First-principles data

crystal	space group	case	observed	method	remark	result
ordered Hf0.5Zr0.5GeO4	I-4	-1% isotropic strain within the (001) plane	-	DFT-PBE	-	energy relative to the unstrained cell 3.405 meV/atom; mean in-plane stress, positive in tension -4.735 GPa
Ga2AlP3 (gallium aluminum phosphide)	P3m1	ordered, space group P3m1, 17% unlike pairs	-	DFT-PBEsol	-	energy relative to the P3m1 order with 33% unlike pairs -0.964 meV/atom
TiMoSi2 (titanium molybdenum silicide)	Pmm2	-	-	DFT-PBE	doubtful: it includes the strain energy of another functional's geometry	energy of formation -0.38 eV/atom
AgBi3 intermetallic	Pm-3m	-	-	MACE-MPA-0 (machine-learned potential)	-	bulk modulus 46 GPa
WSiO4	I41md	-	-	MACE-MPA-0 (machine-learned potential)	-	shear modulus (Hill average) 75.86 GPa; Young's modulus (Hill average) 203.2 GPa; elastic constant C11 382.5 GPa; elastic constant C12 43.14 GPa; elastic constant C13 149.2 GPa; elastic constant C33 514.8 GPa
Nb3ZrO8 (niobium zirconium oxide)	Cmmm	+2.4% isotropic strain within the (010) plane	-	DFT-PBEsol	-	volume 10.6 Å³/atom
WPI	P-6m2	-	-	PBE+D3(BJ)	-	energy of formation 0.21 eV/atom
ordered W0.5Mo0.5N	P3m1	+3% isotropic strain within the (10-10) plane	-	PET-OMAD-S (machine-learned potential)	-	volume 11.8 Å³/atom
SnPtSe4 (tin platinum selenide)	P-3m1	-	-	r2SCAN+rVV10	-	energy of formation -0.44 eV/atom
CrTiNbN3 (chromium titanium niobium nitride)	P-3m1	ordered, space group P-3m1, 33% unlike pairs	-	PET-OMat-S (machine-learned potential)	-	bulk modulus 251 GPa
TiTaO4 (titanium tantalum oxide)	Cmmm	-	-	DFT-r2SCAN	-	net moment 0.14 μB/atom
GeSc2SeTe3	Imm2	+1.5% isotropic strain within the (100) plane	-	DFT-PBE	-	mean electron mass 0.48 m_e
ZnSnN2	R3m	-	-	PBE+D3	-	lowest optical phonon at the zone centre (negative if imaginary) 90.13 cm⁻¹
Ti2ZrMoSi4	Pm	-	-	DFT-PBE	-	lattice constant a 5.060 Å; lattice constant b 3.705 Å; lattice constant c 6.575 Å; density 5.326 g/cm³; mean distance to the nearest neighbour 2.506 Å; β of the conventional cell 91.33 °
Ga2AlSb2As	P3m1	-	-	revTPSS	-	volume 26.9 Å³/atom
AsSbSTe2	-	2D form, biaxial strain ε∥ = +1.5%	-	LAK	doubtful	electron affinity 5.25 eV
α-quartz silicon dioxide	-	+3% strain along [1-100], no Poisson relaxation	unstrained SiO2 (quartz, P3121): static permittivity = 4.5 (approximate)	DFT-PBEsol	-	static permittivity 4.6
Nb2AlC MAX phase	P63/mmc	+1.5% isotropic strain within the (0001) plane	-	DFT-PBE	-	strain normal to the (0001) plane -1.173 %
Ga2AlN3 (gallium aluminum nitride)	P3m1	-1.5% isotropic strain within the (0001) plane	-	DFT-PBEsol	-	mean electron mass 0.23 m_e
LiCaN (lithium calcium nitride)	Pnma	+1% isotropic strain within the (001) plane	-	vdW-DF	-	energy relative to the unstrained cell 1.298 meV/atom; mean in-plane stress, positive in tension 1.381 GPa
WIr3O8	C2/m	+1.5% biaxial strain in the (100) plane	-	DFT-PBEsol	-	lattice constant a 8.907 Å; lattice constant b 6.365 Å; lattice constant c 4.586 Å; density 11.35 g/cm³; mean distance to the nearest neighbour 1.964 Å; shortest distance from O to its first shell of neighbours 1.951 Å
ordered Zr0.5Ti0.5GeSi	C2	+2% isotropic strain within the (001) plane	-	LDA (VWN)	-	density of states within about 0.2 eV of the Fermi level 0.364 states/eV per atom
Li5HfNAs2	P4/mmm	-	-	TPSS	-	energy of formation -0.80 eV/atom
Cd2Bi2O7 (cadmium bismuth oxide)	Fd-3m	-	-	MACE-MPA-0 (machine-learned potential)	without LO-TO splitting	top optical phonon 664 cm-1
MgSc2C2 (magnesium scandium carbide)	P-6m2	+0.5% isotropic strain within the (0001) plane	-	MACE-MPA-0 (machine-learned potential)	-	energy relative to the unstrained cell 0.509 meV/atom; mean in-plane stress, positive in tension 1.090 GPa
WV5N6 (tungsten vanadium nitride)	C2/m	-	-	MACE-MPA-0 (machine-learned potential)	-	bulk modulus 282 GPa
Hf3Nb2Cr3N8	Pm	-	-	DFT-r2SCAN	doubtful: it includes the strain energy of another functional's geometry	energy of formation -1.27 eV/atom
ordered InSe0.75S0.25	Pm-3m	+3% [111] uniaxial strain	-	DFT (LDA)	-	density of states within about 0.2 eV of the Fermi level 0.499 states/eV per atom; uniaxial stress, positive in tension 1.213 GPa
FeIr6Au intermetallic	P4/mmm	-	-	DFT-PBE	-	volume 14.6 Å³/atom
ordered W0.5Mo0.5Se1.75Te0.25	Cm	+1.5% isotropic strain within the (100) plane	-	HSE06@PBE	-	calculated band gap 1.17 eV
Y2CoGa8 intermetallic	P4/mmm	ε_biax = +2.4% in the (110) plane, all other strains zero	-	MACE-MPA-0 (machine-learned potential)	-	energy relative to the unstrained cell 11.02 meV/atom; mean in-plane stress, positive in tension 3.779 GPa
cubic perovskite lithium metatantalate	-	-	-	DFT-PBE	without LO-TO splitting	top optical phonon 589 cm-1